Simulation summary

Si(100)-(2×1), with one H on each dimer atom, reaction MoOF4 → MoOF4* (in which the surface's Si-H bond parts), 1.18 nm² cell | rev-vdW-DF2//r²SCAN+rVV10 (remark: r2SCAN+rVV10 missed its lab check on barriers; a higher saddle may lie on the way; a spin crossing wasn't calculated; an electron probably moves on adsorption; its electronic state is in doubt; the path was followed in a higher electronic state) | activation barrier relative to the adsorbed state 1.29 eV
low-cristobalite SiO2(101) with 4.9 single silanol groups per square nanometre, reaction O-H* + VO(OiPr)3 → O-VO(OiPr)2* + iPrOH (first ligand exchange), 1.63 nm² cell | RPBE//r²SCAN+rVV10 (remark: r2SCAN+rVV10 missed its lab check on barriers) | E_a from the adsorbed state 0.55 eV | E_TS − E(separated reactants) 0.88 eV | energy barrier of the reverse surface reaction, from adsorbed products 0.09 eV | E_a,overall incl. desorption (largest energy increase from any state to a later one) 0.88 eV